{"compound": "monoclinic Al7BN8", "space_group": "Cm, #8", "system": "gold-for-boron substitution (AuB), ordered phase of the alloy", "method": "HSE06", "closest gold–nitrogen distance, charge state -2 [Å]": 2.23, "displacement of Au from the lattice site in charge state -2 [Å]": 0.14}